First-principles data

- rhombohedral BiFeO3 in R3c, start: r²SCAN: G0W0 from r2SCAN G₀W₀(r²SCAN) bandgap 2.85 eV, smallest direct QP gap between same-spin bands from single-shot GW on r2SCAN 2.91 eV, energy separation between spin-up and spin-down conduction band edges from one-shot GW on r2SCAN 0.00 eV, spin splitting ΔE_VBM (G₀W₀/r²SCAN) 0.00 eV
- monoclinic double perovskite CoO6Pb2Te in P21/c, start: r²SCAN: G0W0 from r2SCAN G₀W₀(r²SCAN) bandgap 2.84 eV, smallest direct QP gap between same-spin bands from single-shot GW on r2SCAN 2.84 eV, energy separation between spin-up and spin-down conduction band edges from one-shot GW on r2SCAN 0.00 eV, spin splitting ΔE_VBM (G₀W₀/r²SCAN) 0.00 eV
- MgMnO3 ilmenite, start: r²SCAN: G0W0 from r2SCAN G₀W₀(r²SCAN) bandgap 3.74 eV, smallest direct QP gap between same-spin bands from single-shot GW on r2SCAN 3.86 eV, energy separation between spin-up and spin-down conduction band edges from one-shot GW on r2SCAN 0.07 eV, spin splitting ΔE_VBM (G₀W₀/r²SCAN) 0.82 eV
- Ni5O12Pd3 in R3, start: r²SCAN: G0W0 from r2SCAN G₀W₀(r²SCAN) bandgap 1.56 eV, smallest direct QP gap between same-spin bands from single-shot GW on r2SCAN 1.65 eV, energy separation between spin-up and spin-down conduction band edges from one-shot GW on r2SCAN 0.11 eV, spin splitting ΔE_VBM (G₀W₀/r²SCAN) 0.05 eV
- delafossite cuprous chromite, start: r²SCAN: G0W0 from r2SCAN G₀W₀(r²SCAN) bandgap 2.67 eV, smallest direct QP gap between same-spin bands from single-shot GW on r2SCAN 2.92 eV, energy separation between spin-up and spin-down conduction band edges from one-shot GW on r2SCAN 0.00 eV, spin splitting ΔE_VBM (G₀W₀/r²SCAN) 0.00 eV; vs measured: band gap = 3.2 eV
- nickel germanate in Fd-3m, start: r²SCAN: G0W0 from r2SCAN G₀W₀(r²SCAN) bandgap 3.65 eV, smallest direct QP gap between same-spin bands from single-shot GW on r2SCAN 3.65 eV, energy separation between spin-up and spin-down conduction band edges from one-shot GW on r2SCAN 0.00 eV, spin splitting ΔE_VBM (G₀W₀/r²SCAN) 0.00 eV
- FeGaRh2O6 in R3, start: r²SCAN: G0W0 from r2SCAN G₀W₀(r²SCAN) bandgap 2.14 eV, smallest direct QP gap between same-spin bands from single-shot GW on r2SCAN 2.19 eV, energy separation between spin-up and spin-down conduction band edges from one-shot GW on r2SCAN 0.00 eV, spin splitting ΔE_VBM (G₀W₀/r²SCAN) 0.00 eV
- iron vanadate-IV, start: r²SCAN: G0W0 from r2SCAN G₀W₀(r²SCAN) bandgap 2.14 eV, smallest direct QP gap between same-spin bands from single-shot GW on r2SCAN 2.24 eV, energy separation between spin-up and spin-down conduction band edges from one-shot GW on r2SCAN 0.00 eV, spin splitting ΔE_VBM (G₀W₀/r²SCAN) 0.00 eV; vs measured: FeVO4 (P-1): optical gap = 2.1 eV
- GeNi7O12 in R3, start: r²SCAN: G0W0 from r2SCAN G₀W₀(r²SCAN) bandgap 1.45 eV, energy separation between spin-up and spin-down conduction band edges from one-shot GW on r2SCAN 0.00 eV, spin splitting ΔE_VBM (G₀W₀/r²SCAN) 0.09 eV